DFT results

r²SCAN gives Sr2MoAlO6 (space group #225) a mean density of states in a window of roughly ±0.4 eV centred on EF of 0.282 states/eV per atom, a near-EF spin polarization of 95.59 % and a max. atomic spin moment ms of 0.652 μB. GGA-PBEsol predicts that neutral V_{Ni} in rocksalt NiO (32 atoms/cell) (remark: not the ground state) has a mean density of states in a window of roughly ±0.4 eV centred on EF of 0.854 states/eV per atom, a near-EF spin polarization of -16.31 %, a total spin magnetic moment of the cell of 11.99 μB and a max. atomic spin moment ms of 0.812 μB. r2SCAN+D3(BJ)-ATM+SOC predicts that neutral In_{Pd} in HfPd2In (space group #123) (32 atoms/cell) has a mean density of states in a window of roughly ±0.4 eV centred on EF of 0.397 states/eV per atom. MS-B86bl gives Mo_{V} in hexagonal VB2 (site fraction 1/8) a mean density of states in a window of roughly ±0.4 eV centred on EF of 0.373 states/eV per atom. GGA-PBEsol predicts that a neutral Cu-on-W antisite (next to 4 Ag and 8 Al) in W2Ag2CuAl3 (space group P4mm) (32-atom cell) has a mean density of states in a window of roughly ±0.4 eV centred on EF of 0.569 states/eV per atom. HSE06 predicts that neutral V_{Au} (site 2 of 3) in PdAu5In2 (space group #55) (32 atoms/cell) has a mean density of states in a window of roughly ±0.4 eV centred on EF of 0.286 states/eV per atom. r2SCAN+D3(BJ) gives O_{S} in 2H-TaS2 (site fraction 1/16) (remark: doubtful: the cells may differ in a second way, such as a distortion that only some of them made, so their differences needn't come from the stated change) a mean density of states in a window of roughly ±0.4 eV centred on EF of 0.569 states/eV per atom. HISS gives Ta2WSe4Te2 (space group #156) a mean density of states in a window of roughly ±0.4 eV centred on EF of 0.434 states/eV per atom.